formula & case & theory & remark & log10 of the Eyring rate per bond in s⁻¹ (80 °C, 1 mol/L of etchant) \\
\hline
the aqueous oxidation of the Ge-Ge bond of Ge(OH)3-GeH3 (a cluster model of germanium) by HO2⁻ & 3 further explicit waters, etchant at 1 mol/L, multistep oxidation & r2SCAN-D4/SMD//B3LYP-D4 & this method missed its lab check; the change with temperature is unreliable; ωB97M-V's barriers for Ge and SiGe are far above those from measured etch rates & 7.9 \\